DFT results

Within r2SCAN, KFe2As2 (space group I4/mmm) is found to have an electrons per atom (filled shells, K 3p) of 6.0, a band centre from the valence band top (filled shells, K 3p) of -14.61 eV, an electrons per atom (filled shells, Fe 3d) of 6.6, a band centre from the valence band top (filled shells, Fe 3d) of -3.09 eV, an electrons per atom (filled shells, As 4s) of 1.7 and a band centre from the valence band top (filled shells, As 4s) of -10.98 eV.
Within r2SCAN+rVV10, C10H18Cu2N4O10 (space group P-1) is found to have a mean Bader charge (N) of -1.16 e, a mean Bader charge (H) of 0.44 e, a mean Bader charge (Cu) of 1.16 e, a mean Bader charge (C) of 0.69 e and a mean Bader charge (O) of -1.25 e.
W2Rb3Cl9 (space group P63/mmc) was studied in r2SCAN+U+rVV10, where its calculated band gap equals 3.85 eV.
Mg2CuK3F9 (space group C2/m) was studied in r2SCAN, where its distance to the next valence band of its spin equals 0.72 eV.
MnNa2RbBr6 (space group P1) was studied in r2SCAN+U+rVV10, where its distance to the next valence band of its spin equals 0.11 eV and its distance to the valence top of the other spin equals 0.06 eV.
CrSrBaO4 (space group P21/m) was studied in r2SCAN+U, where its hole mass (along b) equals 31 m_e and its hole mass (at 6° from a) equals 36 m_e.
Within GW (G₀W₀@r2SCAN), InGeSe (space group R-3m) is found to have a calculated band gap of 0.79 eV.
Within r2SCAN, Fe3Ni (space group I4/mmm) is found to have a magnetisation of 2.29 T and a spin polarisation at Fermi level of -64 %.
BiSn2Ba8 (space group C2/m) was studied in r2SCAN (remark: metallic, and in good metals electrons carry most of the heat), where its bulk over shear modulus equals 1.77, its longitudinal sound speed equals 2.46 km/s, its transverse sound speed equals 1.40 km/s, its mean sound speed equals 1.56 km/s, its Debye temperature equals 127 K and its minimum lattice thermal conductivity equals 0.22 W/(m K).
Within r2SCAN, Co5CuO8 (space group R-3m) is found to have a Curie Weiss temperature of -206 K.
Au2NiMg8 (space group C2/m) was studied in r2SCAN, where its plasma frequency equals 5.90 eV, its rms Fermi velocity equals 8.47 ×10⁵ m/s, its resistivity times mean free path equals 12.6 ×10⁻¹⁶ Ω m², its lowest plasma frequency equals 5.11 eV, its highest plasma frequency equals 6.27 eV and its resistivity times mean free path along best axis equals 11.3 ×10⁻¹⁶ Ω m².
Within r2SCAN + SOC, LaCuS2O8 (space group P-3m1) is found to have a valence spin splitting of 0.00 meV, a valence spin splitting coefficient α of 0.00 eV Å, a conduction spin splitting of 0.00 meV and a conduction spin splitting coefficient α of 0.00 eV Å.
ordered Sn0.5Ge0.5Se (space group Pmn21) was studied in r2SCAN+rVV10, where its volume equals 25.3 Å³/atom.
Co5Hf2B4 (space group Fmmm) was studied in r2SCAN, where its volume equals 10.3 Å³/atom.
Within r2SCAN, Zn2PtLaSi (space group Imm2) is found to have an interband ε2 (0.5 eV) of 36, an interband ε2 (0.75 eV) of 38, an interband ε2 (1 eV) of 34, an interband ε2 (1.25 eV) of 25, an interband ε2 (1.5 eV) of 21 and an interband ε2 (2 eV) of 12.
Np3SrK4O12 (space group Im-3m) was studied in r2SCAN+U, where its sizes of spin moments (with spin-orbit coupling, Np) equals 0.90 μB.